When an atomically thin sheet of WMo3SSe7 (+1% biaxial strain in its plane) is calculated with GFN1-xTB (tight binding) (remark: doubtful), the directionally averaged hole effective mass (harmonic mean) is 1.959 mₑ.

We ran AM05 on YSc4In2N7 (R3m, No. 160) and found that its conduction-band effective mass is 0.45 mₑ.